formula & symmetry & system & experimental value & method & remark & mean electron mass [electron masses] \\
\hline
kochkarite (PbBi$_4$Te$_7$) & - & - & electron mass = 0.29 m_e (effective carrier mass, strongly degenerate n-type, plasma edge reflectivity) & GLLB-SC & - & 0.14 \\
monoclinic CuC$_5$N$_3$H$_4$S & P2$_1$ & -0.5% biaxial strain parallel to (001) & - & r2SCAN+D3(BJ) & doubtful & 6.18 \\
orthorhombic Li$_2$FeO$_3$ & Cmc2$_1$ & - & - & vdW-DF2 & - & 4.29 \\
In2Al3As5 & R3m & - & - & PBEsol & - & 0.06 \\